* hexagonal GaN, defect pair of a Fe atom occupying a Ga lattice site and the N vacancy, spin-polarized, total moment 5 μB at charge state +3 and 4 μB at charge state +2, not the lowest-energy structure but a metastable one at charge state +2: HISS (remark: such values missed their lab check) structural relaxation energy of the q = +3 state from the atomic positions of the q = +2 state 0.74 eV, Huang–Rhys S of the final charge state +3 after a vertical transition at the geometry of charge state +2 30, effective harmonic phonon energy of the q = +3 potential energy curve in the +3/+2 configuration coordinate diagram 21 meV, structural relaxation energy of the q = +2 state from the atomic positions of the q = +3 state 1.21 eV, Huang–Rhys S of the final charge state +2 after a vertical transition at the geometry of charge state +3 45, effective harmonic phonon energy of the q = +2 potential energy curve in the +3/+2 configuration coordinate diagram 25 meV
* Ge-I, Mn substitutional, charge state 0, 3 unpaired spins: r²SCAN + T-matrix and Boltzmann transport (remark: this method missed its lab check; leaves out scattering by the defect's spin or reorientation) defect density required to reduce the lattice thermal conductivity by 10% at 300 K 4.6e+18 cm⁻³, defect density required to reduce the lattice thermal conductivity by 50% at 300 K 9.3e+19 cm⁻³
* diffusion of the interstitial O in bulk RhAl: DFT (PBEsol) (remark: the same calculation in r2SCAN missed its lab check) activation barrier for migration 0.26 eV
* F-43m SiGe host with manganese incorporated at 3.12% of the germanium lattice positions (7.3×10²⁰ cm⁻³), periodically doped ordered alloy, neutral impurities, r2SCAN cell parameters from before doping, excluding SOC: TASK on r²SCAN geometries (remark: not checked against measurements; its carriers are neither clearly free nor bound; the valence band edge is ill-defined) computed ⟨E⟩ − Ev of the majority-spin impurity band in the bandgap 0.26 eV, computed energy of the in-gap impurity band bottom in the majority-spin channel with respect to the valence band edge 0.02 eV, computed upper limit of the majority-spin band of impurity gap states above the valence-band maximum (VBM) 0.58 eV, filling fraction of the dopant-induced majority-spin band in the gap 5 %, projection of the spin-up (majority) in-gap impurity band onto the Mn atom 21 %, fraction of the majority-spin in-gap impurity band localized on the nearest neighbors of Mn 22 %
* hexagonal La2O3 (P-3m1), Ge on La's site, charge -2, spin 1/2, about C1 symmetry, nucleus: Ge with 2 O at 1.94 to 1.98 Å and 1 La at 3.25 Å, part of the defect and with the most spin: r²SCAN on HSE06 geometries (remark: this charge is never the stable one; the sign means little, as η is near 1) ⁷³Ge quadrupolar coupling constant 47.1 MHz
* HfZrO4 (Pc), Cr on Hf's site, polar orthorhombic phase, Hf and Zr in alternate (001) planes, charge -1, spin 3/2, about C1 symmetry, nucleus: Zr with 7 O at 2.04 to 2.27 Å, 3.36 Å from the atom with the most spin: PBEsol on HSE06 geometries (remark: not checked against measurements) quadrupole interaction constant eQV_zz/h for zirconium-91 -22.3 MHz
* Sn diffusion in bulk hcp Ru: DFT (PBEsol) (remark: the same calculation in r2SCAN missed its lab check) migration energy of the Sn–vacancy pair on Ru sites 2.62 eV
* m-HfO2, defect pair of a Zr atom occupying a Hf lattice site and a native O interstitial, charge +1, spin 1/2, about C1 symmetry, nucleus: Hf with 8 O at 2.06 to 2.58 Å, 2.58 Å from the atom with the most spin: hybrid DFT (HSE06) (remark: this charge is never the stable one; the isotropic part lacks core polarization) smallest-magnitude principal value of the ¹⁷⁷Hf hyperfine tensor -4.47 MHz, ¹⁷⁷Hf principal hyperfine coupling constant (middle by magnitude) -4.68 MHz, largest-magnitude principal value of the ¹⁷⁷Hf hyperfine tensor -5.14 MHz
* CH2C(O)CHCCH adsorbed on the Al-terminated NiAl(100) surface: optB88-vdW//rev-vdW-DF2 (remark: the same calculation in rev-vdW-DF2 missed its lab check) formation energy relative to CH4(g), H2O(g) and H2(g) 3.04 eV
* gas-phase formation of Si(OCH3)3(OCHO) and CH3OH from Si(OCH3)4 and HCOOH by protonolysis: transition-state theory with Eckart tunneling on ωB97M-V//ωB97X-D3(BJ) (remark: this method missed its lab check on rates) log₁₀ of the second-order rate constant (cm³ molecule⁻¹ s⁻¹) in the infinite-pressure limit at 100 °C -21.5, log₁₀ of the second-order rate constant (cm³ molecule⁻¹ s⁻¹) in the infinite-pressure limit at 200 °C -20.3, log₁₀ of the second-order rate constant (cm³ molecule⁻¹ s⁻¹) in the infinite-pressure limit at 300 °C -19.4, log₁₀ of the second-order rate constant (cm³ molecule⁻¹ s⁻¹) in the infinite-pressure limit at 400 °C -18.8
* CuAu-I ordered InGaAs2, Ag atom occupying a Ga lattice site, N↑ − N↓ equivalent to 0 μB at q = 0 and 1 μB at q = -1: HISS (remark: the spin is unsure; such barriers missed their lab check, and real ones can be far lower) electron capture barrier Eb (classical, CCD, initial charge state q = 0) 0.87 eV, electron capture barrier from Marcus theory (initial charge state 0) 1.39 eV, classical thermal barrier for hole capture from the 1D configuration-coordinate model, starting charge state -1 0.07 eV, Marcus barrier for hole capture in charge state -1 0.03 eV
* reaction Ni(CH3CH(CH3)NCHCHNC(CH3)CH3)(iPr-dad)* → Ni(iPr-dad)* + CH3CH(CH3)NCHCHNC(CH3)CH3* on Ni/Si-terminated NiSi(010) (axes b < a < c), iPr-dad: 1,4-diisopropyl-1,4-diazabutadiene: harmonic transition-state theory on optB88-vdW//rev-vdW-DF2 (remark: the same calculation in rev-vdW-DF2 missed its lab check on barriers; the surface itself rearranges) log₁₀(k_−1/s⁻¹), reverse step, per site with θ = 1 for each reacting adsorbate, T = 300 °C -6.2
* amorphous Al2O3 on an amorphous InGaZn4O7 substrate, Al atom (bonded to 4 O at 1.79 to 1.96 Å and 1 S at 2.29 Å; bonded to the added S; 2.2 Å into the amorphous Al2O3 from the interface) at an O vacancy with added S (charge 0; 0.1 Å into the amorphous Al2O3 from the interface) in a stack: PBEsol ΔSCF on HSE06 geometries (remark: atoms' shifts narrowly missed their lab check; one small model of the interface; includes a wider rearrangement of the stack; the frozen core made Al's shifts 12% off in test molecules) Al 2p BE shift vs. the same atom without the defect -0.34 eV, Al 2p chemical shift due to initial-state effects, relative to the same atom in the defect-free system -0.14 eV, core-hole screening contribution to the Al 2p shift with respect to the same atom in the absence of the defect -0.20 eV
* amorphous In-Ga-Zn oxide (In:Ga:Zn = 5:1:3), O atom (neighbours Zn at 1.97 Å (which has 4 O), Zn at 1.99 Å (4 O), In at 2.07 Å (5 O), In at 2.20 Å (6 O)), defect-free, quenched sample 6, 1 eV broadening, energy scale calibrated to ZnO's measured peak: r²SCAN with half a core hole (remark: not checked against measurements; a learned potential made the glass) O K-edge σ_abs at peak 1 of 3 1.11 Mb, O K-edge XAS peak cross-section (peak 2 of 3) 1.04 Mb, maximum cross-section of the 3rd of 3 peaks in the O K-edge absorption spectrum 1.04 Mb
* wurtzite AlN (P6_3mc, hexagonal), defect pair of a Sc atom occupying an Al lattice site and the N vacancy, charge -1, spin 1, about Cs symmetry, nucleus: N with 4 Al at 1.87 to 1.93 Å, 3.56 Å from the atom with the most spin, mean of 4 alike: hybrid DFT (HSE06) isotropic part of the nitrogen-14 hyperfine tensor 11.3 MHz, nitrogen-14 anisotropic hyperfine parameter (A∥ − a)/2 1.20 MHz, ¹⁴N quadrupole coupling constant e²qQ/h -0.17 MHz, asymmetry parameter η 0.49, net spin within the atom's Voronoi cell 0.056 electrons, s contribution to the site's PAW-sphere spin magnetisation 0.008 electrons
* gaseous LaH(NMe2)2⁺, doublet, cation of: bis(dimethylamido)hydridolanthanum: ωB97X-D3(BJ) La(center)–H(ligand) distance 2.094 Å, shortest distance from the central lanthanum atom to a ligand nitrogen atom 2.194 Å, longest centre–ligand distance r_max(La–N) 2.516 Å, smallest H–La–N bond angle 103 °, widest H–La–N angle 113 °, N–La–N angle 86 °
* InAs (F-43m), in tension along [211], other stresses relaxed: DFT (r2SCAN) shortest In–As bond length at peak stress among bonds present in the unstrained crystal 2.64 Å, length of the longest original In–As bond at the stress maximum 3.02 Å
* amorphous ternary oxide containing indium and gallium in a mole ratio of 1 to 2, O atom (bonded to 3 In and 1 Ga; 2.95 Å from the defect) at an O vacancy holding one H (charge +1; as H on metal; the missing O was bonded to 1 In and 2 Ga; nearest metals Ga at 1.9 Å, In at 2.3 Å, Ga at 2.5 Å, Ga at 2.8 Å and Ga at 3.5 Å): HSE06 on r²SCAN geometries (remark: such values missed their lab check; a learned potential made the glass) ¹⁷O NMR quadrupolar coupling parameter C_Q 1.62 MHz
* gas-phase dissociative ionization e⁻ + NiMe2(cod) → NiMe(cod) + CH3⁺ + 2 e⁻, cod: 1,5-cyclooctadiene: PBE0-D3(BJ)//ωB97X-D3(BJ) (remark: not checked against measurements) 0 K thermochemical threshold energy 11.64 eV
* amorphous oxide with a metal composition of In:Ga:Zn = 3:1:1, nearest metal to an H on metal at interstitial H (charge -1): LAK ΔSCF on r²SCAN geometries (remark: not checked against measurements; a learned potential made the glass; some sites aren't minima in HSE06; some sites include a lasting rearrangement of the glass; most sites probably have a lower form) intersite spread in the chemical shift of the In 3d photoelectron binding energy (1σ, restricted to the 18 sites where that atom is In) 0.19 eV
* F-43m GaP host with tin incorporated at 3.12% of the gallium lattice positions (7.7×10²⁰ cm⁻³), periodic dopants in the neutral charge state, lattice vectors of the r2SCAN-relaxed undoped host, spin-orbit effects omitted: DFT (r2SCAN) (remark: the same calculation in HSE06 missed its lab check; the sampled k-points may miss some valleys) Fermi level position with respect to the valence band edge (EF − Ev) 2.018 eV, electron optical effective mass 0.436 m_0, bare plasma energy 1.56 eV
* the reaction Ru(Me-amd)2(CO)* → Ru(Me-amd)(CO)* + Me-amd* on Al/Ru-terminated RuAl(110), Me-amd: N,N'-dimethylacetamidinate: rev-vdW-DF2 (remark: this method puts whole depositions too far uphill) surface reaction energy ΔE, each adsorbate in its own cell -0.07 eV
* β-ZrF4(100) with one ZrF4 adunit, ligand transfer F* + Zn(C2H5)2 → C2H5* + ZnF(C2H5), which hands C2H5 to the added Zr atom (originally bonded to 6 F), surface area of 1.54 nm² per cell: HSE06-D3(BJ)//r²SCAN+rVV10 (remark: r2SCAN+rVV10 missed its lab check on barriers; a lower path may exist) reaction barrier with respect to the adsorbed reactant 0.31 eV, TS energy relative to separated reactants -0.48 eV, reverse barrier height referenced to the adsorbed products 0.19 eV
* gas-phase ligand exchange AlHF2 + AlH3 → AlH2F + AlH2F: collision-limit rate theory on PBE0-D3(BJ)//ωB97X-D3(BJ) (remark: not checked against measurements; no saddle was found, and the real rate may be far lower; the pair may be trapped as a complex) upper limit to log₁₀ k at 100 °C (high-pressure limit, k in cm³ molecule⁻¹ s⁻¹) -9.4, upper limit to log₁₀ k at 200 °C (high-pressure limit, k in cm³ molecule⁻¹ s⁻¹) -9.4, upper limit to log₁₀ k at 300 °C (high-pressure limit, k in cm³ molecule⁻¹ s⁻¹) -9.4, upper limit to log₁₀ k at 400 °C (high-pressure limit, k in cm³ molecule⁻¹ s⁻¹) -9.3